Computed values

Ta4ReNiC4 (No. 129) by DFT (r2SCAN) -> E_f -0.51 eV per atom
Si4As2O11 (No. 8) by r²SCAN+rVV10 -> E_f -2.48 eV per atom
UW2B6 (No. 166) by DFT (r2SCAN) -> E_f -0.49 eV per atom
CaFe2O2S2 (No. 14) by DFT (r2SCAN) -> E_f -1.60 eV per atom
MnTi2O4 (I41/a) by r²SCAN+U -> E_f -2.86 eV per atom
NH4Cl (No. 215) by DFT (PBE) -> E_f -0.61 eV per atom [measured: NH4Cl (solid, Pm-3m): formation enthalpy -314.4 kJ/mol, or -0.5431 eV/atom (298 K)]
NbS2Cl2 (No. 12) by HSEsol -> E_f -1.22 eV per atom
CdSb2O6 (No. 193) by DFT (PBEsol) -> E_f -1.38 eV per atom
ZrI2Br (No. 12) by DFT (r2SCAN) -> E_f -1.24 eV per atom
Mn6FeOsIr2 (No. 109) by DFT (r2SCAN) -> E_f -0.23 eV per atom
Cu2B3S4 (No. 160) by DFT (PBE) -> E_f -0.22 eV per atom
AgAlGeSe4 (No. 82) by HSEsol -> E_f -0.57 eV per atom
Sr2Ni2GeN (No. 71) by DFT (PBEsol) -> E_f -0.58 eV per atom
Mn3IrH (No. 115) by DFT (r2SCAN) -> E_f -0.24 eV per atom
RbAg2NbS4 (No. 28) by r²SCAN+rVV10 -> E_f -0.85 eV per atom
MgBe2F6 (No. 5) by r²SCAN0 -> E_f -3.65 eV per atom